Simulation summary

Compound & Symmetry & Case & Theory & Remark & Result \\
\hline
MgO & - & phosphorus incorporated on the magnesium sublattice (PMg), charge +3, defect conc. 1E20 cm-3, w/o free-carrier scattering & HSE06 (partly with r2SCAN force constants) + T-matrix and Boltzmann transport & the same calculation in r2SCAN missed its lab check on dopants that give free carriers; the defect's scattering is probably a little low & κ_lat at 300 K with boundary scattering (L = 20 nm) 16.1 W/m·K; κ_lat at 300 K with boundary scattering (L = 100 nm) 25.1 W/m·K; κ_lat at 300 K with boundary scattering (L = 1000 nm) 34.4 W/m·K \\
cubic diamond (C) & - & fluorine in an interstitial position (Fᵢ), charge +1, defect conc. 1E20 cm-3, w/o free-carrier scattering & r2SCAN + T-matrix and Boltzmann transport & this method missed its lab check on dopants that give free carriers; rough, as an atom is too loosely held to be harmonic & lattice thermal conductivity at 300 K with defect scattering from force-constant changes only (defect mass neglected) 850 W/m·K \\
ZnInGaO₄ & No. 160 & magnesium incorporated on the indium sublattice (MgIn), ordered structure, charge state +1, phonon-carrier scattering neglected, defect concentration 1×10²⁰ cm⁻³, directionally averaged & r2SCAN + T-matrix and Boltzmann transport & this method missed its lab check on dopants that give free carriers; the real, disordered material conducts heat much less well & phonon thermal conductivity at 300 K with the defect's mass mismatch but unchanged force constants 23.1 W/m·K \\
GaAs & - & palladium incorporated on the gallium sublattice (PdGa), charge -1, defect conc. 1E20 cm-3, w/o free-carrier scattering & r2SCAN + T-matrix and Boltzmann transport & this method missed its lab check on dopants that give free carriers; the defect's scattering is probably a little low; rough, as its electronic state depends on the k-points; rough, as an atom is too loosely held to be harmonic; sensitive to a small gap between the defect's levels & κ_lat at 300 K with boundary scattering (L = 20 nm) 5.30 W/m·K; κ_lat at 300 K with boundary scattering (L = 100 nm) 9.48 W/m·K; κ_lat at 300 K with boundary scattering (L = 1000 nm) 13.9 W/m·K \\
AlAs & - & iron incorporated on the aluminum sublattice (FeAl), uncharged, 5 unpaired e⁻ & HSE06 (partly with r2SCAN force constants) + T-matrix and Boltzmann transport & the same calculation in r2SCAN missed its lab check; leaves out scattering by the defect's spin or reorientation & lattice heat conductivity for 1 × 10¹⁷ defects per cubic centimetre at 300 K 100 W/m·K; lattice thermal conductivity at 300 K for a defect concentration of 1 × 10¹⁸ cm⁻³ 98.7 W/m·K; phononic thermal conductivity at 300 K with 1 × 10¹⁹ defects per cubic centimetre 88.2 W/m·K; κL at 300 K with 1 × 10²⁰ defects/cm³ 52.0 W/m·K; lattice thermal conductivity at 300 K for a defect concentration of 1 × 10²¹ cm⁻³ 19.9 W/m·K \\
GaN & - & potassium incorporated on the gallium sublattice (KGa), -2 charge state, 1 × 10²⁰ defects per cm³, excluding scattering by free carriers, isotropic average & r2SCAN + T-matrix and Boltzmann transport & this method missed its lab check on dopants that give free carriers & phonon thermal conductivity at 300 K with the defect's mass mismatch but unchanged force constants 190 W/m·K \\
3C-SiC & - & potassium incorporated on the silicon sublattice (KSi), q = +1, 2 unpaired spins, without phonon-carrier scattering & HSE06 (partly with r2SCAN force constants) + T-matrix and Boltzmann transport & the same calculation in r2SCAN missed its lab check on dopants that give free carriers; the defect's scattering is probably a little low; leaves out scattering by the defect's spin or reorientation; may not be converged in the phonon mesh & lattice heat conductivity for 1 × 10¹⁷ defects per cubic centimetre at 300 K 537 W/m·K; lattice thermal conductivity at 300 K for a defect concentration of 1 × 10¹⁸ cm⁻³ 507 W/m·K; phononic thermal conductivity at 300 K with 1 × 10¹⁹ defects per cubic centimetre 399 W/m·K; κL at 300 K with 1 × 10²⁰ defects/cm³ 210 W/m·K \\
Si & - & substitutional rhodium impurity (RhSi), charge +1, defect conc. 1E20 cm-3, w/o free-carrier scattering & PBEsol (partly with r2SCAN force constants) + T-matrix and Boltzmann transport & the same calculation in r2SCAN missed its lab check on dopants that give free carriers; from a small supercell, whose images affect the defect strongly & κ_lat at 300 K with boundary scattering (L = 20 nm) 11.7 W/m·K; κ_lat at 300 K with boundary scattering (L = 100 nm) 21.6 W/m·K; κ_lat at 300 K with boundary scattering (L = 1000 nm) 33.5 W/m·K \\
c-BN & - & oxygen in an interstitial position (Oᵢ), charge -2, defect conc. 1E20 cm-3, w/o free-carrier scattering & HSE06 (partly with r2SCAN force constants) + T-matrix and Boltzmann transport & the same calculation in r2SCAN missed its lab check on dopants that give free carriers; the defect's scattering is probably a little low & lattice thermal conductivity at 300 K with defect scattering from force-constant changes only (defect mass neglected) 340 W/m·K \\
InP & - & oxygen in an interstitial position (Oᵢ), 1 × 10²⁰ neutral defects per cubic centimeter & PBEsol (partly with r2SCAN force constants) + T-matrix and Boltzmann transport & the same calculation in r2SCAN missed its lab check; rough, as an atom is too loosely held to be harmonic & κ_lat at 300 K with boundary scattering (L = 20 nm) 3.61 W/m·K; κ_lat at 300 K with boundary scattering (L = 100 nm) 7.50 W/m·K; κ_lat at 300 K with boundary scattering (L = 1000 nm) 13.0 W/m·K \\
zinc-blende GeSi & F-43m & Be on Si's site, ordered model, charge -2, no free-carrier scattering, 1e20 defects/cm³ & r2SCAN + T-matrix and Boltzmann transport & this method missed its lab check on dopants that give free carriers; the change in the bonds probably reaches beyond the atoms calculated; the real, disordered material conducts heat much less well & κ_lat at 300 K with boundary scattering (L = 20 nm) 9.48 W/m·K; κ_lat at 300 K with boundary scattering (L = 100 nm) 24.3 W/m·K; κ_lat at 300 K with boundary scattering (L = 1000 nm) 55.3 W/m·K \\
zinc-blende BP & No. 216 & sodium in an interstitial position (Naᵢ), charge +1, defect conc. 1E20 cm-3, w/o free-carrier scattering & PBEsol (partly with r2SCAN force constants) + T-matrix and Boltzmann transport & the same calculation in r2SCAN missed its lab check on dopants that give free carriers & lattice thermal conductivity at 300 K with defect scattering from force-constant changes only (defect mass neglected) 290 W/m·K \\
zinc-blende AlP & No. 216 & chlorine incorporated on the phosphorus sublattice (ClP), charge +2, defect conc. 1E20 cm-3, w/o free-carrier scattering & PBEsol (partly with r2SCAN force constants) + T-matrix and Boltzmann transport & the same calculation in r2SCAN missed its lab check on dopants that give free carriers & phonon thermal conductivity at 300 K with the defect's mass mismatch but unchanged force constants 81.9 W/m·K \\
beta-Ga₂O₃ & - & nickel incorporated on the gallium sublattice (NiGa), octahedral Ga site, charge -1, 2 unpaired electrons, no free-carrier scattering, 1e20 defects/cm³, averaged over directions & PBEsol (partly with r2SCAN force constants) + T-matrix and Boltzmann transport & the same calculation in r2SCAN missed its lab check on dopants that give free carriers; the defect's scattering is probably a little low; leaves out scattering by the defect's spin or reorientation & κ_lat at 300 K with boundary scattering (L = 20 nm) 5.63 W/m·K; κ_lat at 300 K with boundary scattering (L = 100 nm) 9.15 W/m·K; κ_lat at 300 K with boundary scattering (L = 1000 nm) 13.7 W/m·K \\
cubic BAs & F-43m & In on B's site, neutral, 1e20 defects/cm³ & HSE06 (partly with r2SCAN force constants) + T-matrix and Boltzmann transport & the same calculation in r2SCAN missed its lab check; from a small supercell, whose images affect the defect strongly & κ_lat at 300 K with boundary scattering (L = 20 nm) 18.2 W/m·K; κ_lat at 300 K with boundary scattering (L = 100 nm) 45.3 W/m·K; κ_lat at 300 K with boundary scattering (L = 1000 nm) 81.4 W/m·K \\
beta-Si₃N₄ & - & antimony incorporated on the silicon sublattice (SbSi), charge state -1, off-site Sb (interstitial–vacancy-like), free-carrier scattering neglected, defect concentration 1×10²⁰ cm⁻³, directionally averaged & PBEsol (partly with r2SCAN force constants) + T-matrix and Boltzmann transport & the same calculation in r2SCAN missed its lab check on dopants that give free carriers; the defect's scattering is probably a little low; this method makes the pure crystal's conductivity far too high & κ_lat at 300 K with boundary scattering (L = 20 nm) 15.0 W/m·K; κ_lat at 300 K with boundary scattering (L = 100 nm) 25.4 W/m·K; κ_lat at 300 K with boundary scattering (L = 1000 nm) 37.2 W/m·K \\